DFT results

rMS-RPBEl gives TiMn<sub>2</sub>ZnO<sub>6</sub> (space group R3, rhombohedral) (+1.5% biaxial strain in (0001), no Poisson relaxation) a maximum site-projected spin moment of 4.424 Bohr magnetons.
HSE06 predicts that TbNaO<sub>2</sub> (space group R-3m, rhombohedral) has a maximum site-projected spin moment of 5.880 Bohr magnetons.
PBEsol+SOC gives uranium nitride chloride (space group P4/nmm, tetragonal) a maximum site-projected spin moment of 1.464 Bohr magnetons and a highest atom-resolved orbital moment m<sub>L</sub> in absolute value of 1.568 Bohr magnetons.
r²SCAN predicts that PtCrF<sub>6</sub> (space group P-1, triclinic) (ferromagnetic (001) sheets with alternating magnetization) (remark: doubtful: the run may have ended in a false, metastable or unconverged electronic or spin state) has a maximum site-projected spin moment of 2.761 Bohr magnetons.
HSE06 predicts that NaTbSe2 (space group R-3m) (-1.5% biaxial strain in the (11-20) plane) has a maximum site-projected spin moment of 5.908 Bohr magnetons.
r2SCAN+SOC gives V<sub>2</sub>MoBaO<sub>8</sub> (space group P-3m1, trigonal) a maximum site-projected spin moment of 1.374 Bohr magnetons and a highest atom-resolved orbital moment m<sub>L</sub> in absolute value of 0.072 Bohr magnetons.
HSE06 predicts that KHoSe<sub>2</sub> (space group R-3m, rhombohedral) (cell parameters taken from HoTlSe<sub>2</sub>) has a maximum site-projected spin moment of 4.006 Bohr magnetons.
r²SCAN predicts that Mn<sub>2</sub>Mg<sub>2</sub>S<sub>3</sub>Te (space group R3m, rhombohedral) (cell parameters taken from Mg<sub>2</sub>Hg<sub>2</sub>S<sub>3</sub>Te) has a maximum site-projected spin moment of 4.506 Bohr magnetons.
HSE06 predicts that Pb<sub>2</sub>ZnFeO<sub>6</sub> (space group R3, rhombohedral) (under uniaxial strain of +3% in the [0001] direction) has a maximum site-projected spin moment of 3.011 Bohr magnetons.
r²SCAN gives Rb2MgMnF6 (space group P4/mmm) (+1.5% biaxial strain in the (001) plane) (remark: not the ground state) a maximum site-projected spin moment of 4.620 Bohr magnetons, an E<sub>strained</sub> − E<sub>unstrained</sub> of 2.304 meV atom⁻¹ and a mean biaxial stress (tension positive) of 2.039 GPa.
PBEsol+U gives NiBe<sub>2</sub>BaB<sub>2</sub>O<sub>6</sub>F<sub>2</sub> (space group P-3, trigonal) a maximum site-projected spin moment of 1.820 Bohr magnetons.
HSE06+D3(BJ) predicts that C<sub>20</sub>H<sub>16</sub>Br<sub>4</sub>FeS<sub>8</sub>Se<sub>8</sub> (space group P-1, triclinic) has a maximum site-projected spin moment of 4.001 Bohr magnetons.